Calculated properties

- F-decorated Σ7(321)/[$\bar{1}$11] STGB in fcc-Ir, occupying Ir lattice sites, 3.62 solutes per nm²: PBEsol + Landauer transport (remark: the same calculation in r2SCAN missed its lab check on pure metals' clean boundaries; the solute changed the boundary's structure; may not be converged) specific resistance added to the clean boundary's 0.118 fΩ m², specific resistance 0.842 fΩ m², mean electron reflection probability 62.9 %, Landauer conductance per area 0.7470 ×10¹⁵ S/m²